Computed values

According to r²SCAN, Ca diffusing by the vacancy mechanism in cubic CoSi2 (cobalt disilicide) (Fm-3m) (occupying the Si lattice site, associated with a missing Si atom) has a net atomic charge of Ca from Bader analysis, lowest-energy state of 1.38 e, a m_Ca, lowest-energy state of 0 μ_B, a ΔV_rel (ground state) of 0.8 Å^3, a closest Ca-Si contact in the lowest-energy structure of 3.04 Å and a closest Ca-Co contact in the lowest-energy structure of 3.14 Å.
According to GGA-PBEsol, the band of the antisymmetric Si-O stretch of O bonded to two Si (mixed with the O-C stretch of CH3 bonded to O; one mode per cell) at the reacting site after the step O-H* + SiPh(OMe)3 → O-SiPh(OMe)2* + MeOH on amorphous SiO2 surface with 4.1 OH groups per nm² (1.5 nm² supercell) (remark: not checked against measurements; one small patch, and a learned potential made the glass; the product may have lower forms; rough, from few k-points) has a total in-plane IR intensity per cell (both components added) of 400 km/mol.
According to DD-r2SCAN, a Ge–B defect pair (Ge_Si–B_Si) in beta-trisilicon tetranitride (most stable configuration of each charge state) (remark: not checked against measurements) has a defect relaxation volume in charge state -1 at E_F = E_VBM of -2.9 Å^3, a relaxation volume at charge -1, Fermi level at the bottom of the conduction band of -5.2 Å^3, a strain derivative of the defect formation energy, dE_f/dε, for biaxial tension in the (001) plane, q = -1, E_F at the VBM of 85 meV/%, a dE_f/dε for uniaxial stress ∥ [100] (ε > 0 in tension, q = -1, E_F = E_VBM, min. over orientations) of 18 meV/% and a strain coefficient of the formation energy (tension positive) for uniaxial loading along [100] with free lateral relaxation, most positive over orientations, charge -1, Fermi level at E_V of 32 meV/%.
At the HSE06 ΔSCF on r2SCAN+rVV10 geometries level, a Ti atom (in C4H11O3Ti; bonded to 3 O, and to 2 O of the surface) of the adsorbed product of the step O-Ti(OEt)3* + H2O → O-Ti(OH)(OEt)2* + EtOH (earlier: Ti(OEt)4 monomer binds at O-H and loses OEt as EtOH) on hydroxylated anatase TiO2 (001) facet with 4.7 singly coordinated OH groups per nm² (areal coverage of 0.78 per square nanometer) (remark: its lab check passed, but had no case like this; the real surface's full reconstruction is left out; its calibration, in a metal, may not carry over; the product may have lower forms; less sure for a transition metal in a compound) shows a Ti 2p3/2 core-level binding energy (CLBE, from the surface's pre-adsorption vacuum level, aligned to one measured peak) of 463.03 eV.
At the HSE06 (partly with r2SCAN force constants) + T-matrix and Boltzmann transport level, substitutional Cd on the In site in cubic diindium trioxide (-1 charge state on the C2 indium site, excluding phonon scattering by free carriers) (remark: the same calculation in r2SCAN missed its lab check on dopants that give free carriers; the defect's scattering is probably a little low) shows a defect density threshold for 10% suppression of κ_ph at room temperature of 3.6e+20 per cm³.
At the HSE06 level, a Mg–Cd defect pair (Mg_Ga–Cd_Ga) in GaN (gallium mononitride) (most stable configuration of each charge state) (remark: not checked against measurements) shows a ΔE^f (q = 0, hydrostatic, ΔV/V_0 = -1.5%) of 222 meV, a ΔE^f (q = 0, hydrostatic, ΔV/V_0 = +1.5%) of -220 meV, a formation energy at -2% (001) biaxial strain relative to the unstrained crystal, q = 0 of 501 meV, a formation energy at +2% (001) biaxial strain relative to the unstrained crystal, q = 0 of -545 meV, an E_form(ε = -1%) − E_form(ε = 0), uniaxial σ ∥ [100], q = 0, lowest-energy orientation of 60 meV and an E_form(ε = +1%) − E_form(ε = 0), uniaxial σ ∥ [100], q = 0, lowest-energy orientation of -127 meV.
According to rev-vdW-DF2, the band of the Hf-Cl stretch of Cl bonded to two Hf (one mode per cell) at the reacting site after the step O-H* + HfCl4 → O-HfCl3* + HCl on hydroxylated m-HfO2(001) with 7.6 bridging OH/nm² (1.1 nm² supercell) (remark: the product may have lower forms) has a mean bond distance of the stretching bonds of 2.433 Å.
According to HSE06, W on Cd's site in zinc-blende CdTe (F-43m) (in its lowest form at each charge) (remark: not checked against measurements) has a hydrostatic strain-induced shift in formation energy for charge state q = +2 at ΔV/V = -1.5%, with E_F at the valence band maximum of 28 meV, a hydrostatic strain-induced shift in formation energy for charge state q = +2 at ΔV/V = +1.5%, with E_F at the valence band maximum of -29 meV, a formation energy shift for q = +2 at E_F = E_V under -2% in-plane biaxial strain on (001), energetically preferred orientation of 131 meV, a formation energy shift for q = +2 at E_F = E_V under +2% in-plane biaxial strain on (001), energetically preferred orientation of 151 meV, an E_form(ε = -1%) − E_form(ε = 0), uniaxial σ ∥ [110], q = +2, E_F = E_V, lowest-energy orientation of 85 meV and an E_form(ε = +1%) − E_form(ε = 0), uniaxial σ ∥ [110], q = +2, E_F = E_V, lowest-energy orientation of 40 meV.